compound & symmetry & system & theory & remark & result \\
\hline
rhombohedral ZnInGaO$_{4}$ (IGZO) & R3m, rhombohedral & oxygen monovacancy (V_O), ordered structure, O site coordinated by 1 Ga and 3 In, neutral charge state, directionally averaged & HSE06 (partly with r2SCAN force constants) + T-matrix and Boltzmann transport & the same calculation in r2SCAN missed its lab check; the real, disordered material conducts heat much less well; a lower structure may have been missed; this charge state may not be the stable one & number density of defects degrading the 300 K lattice thermal conductivity by 10% 1.9e+19 cm⁻³; number density of defects degrading the 300 K lattice thermal conductivity by 50% 4.5e+20 cm⁻³ \\
cubic C (carbon) & Fd$\bar{3}$m, cubic & lithium in an interstitial position (Li$_\text{i}$), defect charge -1, carrier-phonon scattering not included & HSE06 (partly with r2SCAN force constants) + T-matrix and Boltzmann transport & the same calculation in r2SCAN missed its lab check on dopants that give free carriers; from a small supercell, whose images affect the defect strongly & number density of defects degrading the 300 K lattice thermal conductivity by 10% 2.9e+18 cm⁻³; number density of defects degrading the 300 K lattice thermal conductivity by 50% 4.4e+19 cm⁻³ \\
Si (elemental silicon) & - & substitutional tantalum atom (Ta$_\text{Si}$), q = -1, 2S = 2, no scattering by free electrons or holes & PBEsol (partly with r2SCAN force constants) + T-matrix and Boltzmann transport & the same calculation in r2SCAN missed its lab check on dopants that give free carriers; leaves out scattering by the defect's spin or reorientation; from a small supercell, whose images affect the defect strongly & number density of defects degrading the 300 K lattice thermal conductivity by 10% 1.2e+18 cm⁻³; number density of defects degrading the 300 K lattice thermal conductivity by 50% 3.5e+19 cm⁻³ \\
AlN (aluminium nitride) & - & zinc in an interstitial position (Zn$_\text{i}$), neutral defect, directionally averaged & r2SCAN + T-matrix and Boltzmann transport & this method missed its lab check & number density of defects degrading the 300 K lattice thermal conductivity by 10% 2.8e+18 cm⁻³; number density of defects degrading the 300 K lattice thermal conductivity by 50% 3.9e+19 cm⁻³ \\
InP (indium monophosphide) & - & substitutional rhenium on the indium site (Re$_\text{In}$), electrically neutral & PBEsol (partly with r2SCAN force constants) + T-matrix and Boltzmann transport & the same calculation in r2SCAN missed its lab check; from a small supercell, whose images affect the defect strongly & number density of defects degrading the 300 K lattice thermal conductivity by 10% 7.3e+18 cm⁻³; number density of defects degrading the 300 K lattice thermal conductivity by 50% 1.2e+20 cm⁻³ \\
wurtzite ZnO & P63mc & Ni on Zn's site, charge +1, 3 unpaired electrons, no free-carrier scattering, averaged over directions & PBEsol (partly with r2SCAN force constants) + T-matrix and Boltzmann transport & the same calculation in r2SCAN missed its lab check on dopants that give free carriers; the defect's scattering is probably a little low; leaves out scattering by the defect's spin or reorientation & number density of defects degrading the 300 K lattice thermal conductivity by 10% 1.5e+20 cm⁻³ \\
MgO & Fm-3m & interstitial Cu, charge +1, no free-carrier scattering & PBEsol (partly with r2SCAN force constants) + T-matrix and Boltzmann transport & the same calculation in r2SCAN missed its lab check on dopants that give free carriers; the defect's scattering is probably a little low; may not be converged in the phonon mesh; rough, as an atom is too loosely held to be harmonic & number density of defects degrading the 300 K lattice thermal conductivity by 10% 1.2e+19 cm⁻³; number density of defects degrading the 300 K lattice thermal conductivity by 50% 1.7e+20 cm⁻³ \\
4H-carborundum & - & oxygen in an interstitial position (O$_\text{i}$), polytype 4H, defect charge -2, excl. free-carrier scattering, directional avg. & r2SCAN + T-matrix and Boltzmann transport & this method missed its lab check on dopants that give free carriers; the defect's scattering is probably a little low & number density of defects degrading the 300 K lattice thermal conductivity by 10% 1.3e+19 cm⁻³; number density of defects degrading the 300 K lattice thermal conductivity by 50% 2e+20 cm⁻³ \\
zinc-blende GeSi & F$\bar{4}$3m, cubic & substitutional vanadium on the germanium site, ordered model, q = -1, spin moment 2 μ$_{B}$, without phonon-carrier scattering & PBEsol (partly with r2SCAN force constants) + T-matrix and Boltzmann transport & the same calculation in r2SCAN missed its lab check on dopants that give free carriers; leaves out scattering by the defect's spin or reorientation; from a small supercell, whose images affect the defect strongly; the real, disordered material conducts heat much less well & number density of defects degrading the 300 K lattice thermal conductivity by 10% 3.8e+18 cm⁻³; number density of defects degrading the 300 K lattice thermal conductivity by 50% 6e+19 cm⁻³ \\
α-Ga2O3 & R-3c & N on O's site, charge -1, no free-carrier scattering, averaged over directions & HSE06 (partly with r2SCAN force constants) + T-matrix and Boltzmann transport & the same calculation in r2SCAN missed its lab check on dopants that give free carriers; the defect's scattering is probably a little low & number density of defects degrading the 300 K lattice thermal conductivity by 10% 5.3e+20 cm⁻³ \\
corundum (aluminum(III) oxide) & - & substitutional beryllium on the aluminum site (Be$_\text{Al}$), charge state +3, off-center Be, phonon-carrier scattering neglected, directionally averaged & HSE06 (partly with r2SCAN force constants) + T-matrix and Boltzmann transport & the same calculation in r2SCAN missed its lab check on dopants that give free carriers; the defect's scattering is probably a little low & number density of defects degrading the 300 K lattice thermal conductivity by 10% 2.8e+19 cm⁻³; number density of defects degrading the 300 K lattice thermal conductivity by 50% 4.2e+20 cm⁻³ \\
GaAs (gallium monoarsenide) & - & substitutional selenium on the arsenic site (Se$_\text{As}$), defect charge +1, carrier-phonon scattering not included & PBEsol (partly with r2SCAN force constants) + T-matrix and Boltzmann transport & the same calculation in r2SCAN missed its lab check on dopants that give free carriers; the defect's scattering is probably a little low & number density of defects degrading the 300 K lattice thermal conductivity by 10% 1.1e+20 cm⁻³ \\
Ge (germanium) & - & boron in an interstitial position (B$_\text{i}$), defect charge +1, carrier-phonon scattering not included & HSE06 (partly with r2SCAN force constants) + T-matrix and Boltzmann transport & the same calculation in r2SCAN missed its lab check on dopants that give free carriers; from a small supercell, whose images affect the defect strongly & number density of defects degrading the 300 K lattice thermal conductivity by 10% 1.5e+19 cm⁻³; number density of defects degrading the 300 K lattice thermal conductivity by 50% 4.8e+20 cm⁻³ \\
rutile GeO2 & P42/mnm & P on Ge's site, charge +1, no free-carrier scattering, averaged over directions & HSE06 (partly with r2SCAN force constants) + T-matrix and Boltzmann transport & the same calculation in r2SCAN missed its lab check on dopants that give free carriers; the defect's scattering is probably a little low & number density of defects degrading the 300 K lattice thermal conductivity by 10% 8.1e+19 cm⁻³ \\
beta-trisilicon tetranitride & - & substitutional scandium on the silicon site (Sc$_\text{Si}$), q = -1, without phonon-carrier scattering, orientational average & PBEsol (partly with r2SCAN force constants) + T-matrix and Boltzmann transport & the same calculation in r2SCAN missed its lab check on dopants that give free carriers; the defect's scattering is probably a little low; this method makes the pure crystal's conductivity far too high; a defect's relative effect may be much too large & number density of defects degrading the 300 K lattice thermal conductivity by 10% 4.1e+18 cm⁻³; number density of defects degrading the 300 K lattice thermal conductivity by 50% 6e+19 cm⁻³ \\
zinc-blende InAs & F-43m & F on As's site, charge +2, F relaxed off the site, no free-carrier scattering & HSE06 (partly with r2SCAN force constants) + T-matrix and Boltzmann transport & the same calculation in r2SCAN missed its lab check on dopants that give free carriers; the defect's scattering is probably a little low & number density of defects degrading the 300 K lattice thermal conductivity by 10% 1.7e+18 cm⁻³; number density of defects degrading the 300 K lattice thermal conductivity by 50% 3.2e+19 cm⁻³ \\
AlAs (aluminium arsenide) & - & hydrogen in an interstitial position (H$_\text{i}$), defect charge +1, carrier-phonon scattering not included & HSE06 (partly with r2SCAN force constants) + T-matrix and Boltzmann transport & the same calculation in r2SCAN missed its lab check on dopants that give free carriers; the defect's scattering is probably a little low; rough, as an atom is too loosely held to be harmonic & number density of defects degrading the 300 K lattice thermal conductivity by 10% 2.3e+18 cm⁻³; number density of defects degrading the 300 K lattice thermal conductivity by 50% 3.9e+19 cm⁻³ \\
GaP (gallium monophosphide) & - & substitutional fluorine on the phosphorus site (F$_\text{P}$), defect charge +2, F in a relaxed off-site position, scattering by free carriers excluded & HSE06 (partly with r2SCAN force constants) + T-matrix and Boltzmann transport & the same calculation in r2SCAN missed its lab check on dopants that give free carriers; the defect's scattering is probably a little low & number density of defects degrading the 300 K lattice thermal conductivity by 10% 1e+18 cm⁻³; number density of defects degrading the 300 K lattice thermal conductivity by 50% 1.8e+19 cm⁻³ \\
bixbyite diindium trioxide & Ia$\bar{3}$, cubic & substitutional palladium on the indium site (Pd$_\text{In}$), +1 charge state on the S$_{6}$ indium site, excluding phonon scattering by free carriers & r2SCAN + T-matrix and Boltzmann transport & this method missed its lab check on dopants that give free carriers; the defect's scattering is probably a little low & number density of defects degrading the 300 K lattice thermal conductivity by 10% 2.2e+20 cm⁻³ \\
m-hafnium(IV) oxide & - & lithium in an interstitial position (Li$_\text{i}$), q = +1, without phonon-carrier scattering, orientational average & PBEsol (partly with r2SCAN force constants) + T-matrix and Boltzmann transport & the same calculation in r2SCAN missed its lab check on dopants that give free carriers; the defect's scattering is probably a little low; the host's anharmonic force constants fit less well than usual & number density of defects degrading the 300 K lattice thermal conductivity by 10% 1.2e+20 cm⁻³ \\
GaN (gallium mononitride) & - & substitutional barium on the gallium site (Ba$_\text{Ga}$), q = -1, without phonon-carrier scattering, orientational average & HSE06 (partly with r2SCAN force constants) + T-matrix and Boltzmann transport & the same calculation in r2SCAN missed its lab check on dopants that give free carriers; the defect's scattering is probably a little low; from a small supercell, whose images affect the defect strongly & number density of defects degrading the 300 K lattice thermal conductivity by 10% 2e+18 cm⁻³; number density of defects degrading the 300 K lattice thermal conductivity by 50% 4.1e+19 cm⁻³ \\
InN (indium mononitride) & - & substitutional gallium on the indium site (Ga$_\text{In}$), neutral defect, directionally averaged & r2SCAN + T-matrix and Boltzmann transport & this method missed its lab check & number density of defects degrading the 300 K lattice thermal conductivity by 10% 1.1e+19 cm⁻³; number density of defects degrading the 300 K lattice thermal conductivity by 50% 2.5e+20 cm⁻³ \\
wurtzite beryllium monoxide & - & substitutional phosphorus on the oxygen site (P$_\text{O}$), q = -1, without phonon-carrier scattering, orientational average & PBEsol (partly with r2SCAN force constants) + T-matrix and Boltzmann transport & the same calculation in r2SCAN missed its lab check on dopants that give free carriers; the defect's scattering is probably a little low; the change in the bonds probably reaches beyond the atoms calculated & number density of defects degrading the 300 K lattice thermal conductivity by 10% 7.2e+18 cm⁻³; number density of defects degrading the 300 K lattice thermal conductivity by 50% 9.2e+19 cm⁻³ \\
zinc-blende BP & F-43m & O on P's site, charge +1, no free-carrier scattering & PBEsol (partly with r2SCAN force constants) + T-matrix and Boltzmann transport & the same calculation in r2SCAN missed its lab check on dopants that give free carriers & number density of defects degrading the 300 K lattice thermal conductivity by 10% 4.5e+18 cm⁻³; number density of defects degrading the 300 K lattice thermal conductivity by 50% 6.2e+19 cm⁻³ \\